Computed values

Compound, Symmetry, Case, Method, Calculated bandgap energy [eV]
cubic iron niobium fluoride (FeNbF₆), Fm3̄m, FM, MS0, 0.00